Computed values

| formula | space group | theory | formation energy [eV/atom] |
|---|---|---|---|
| ZrIrSi | Pnma | PET-OMAD-S (machine-learned potential) | -1.17 |
| Mn₂Pd₄InAs | R-3m | PBEsol | -0.28 |